Simulation summary

When W2Si3C5 in R3m (+1% uniaxial strain along [0001]) is calculated with PBE, the density of states within about 0.2 eV of the Fermi energy is 0.271 states/eV per atom.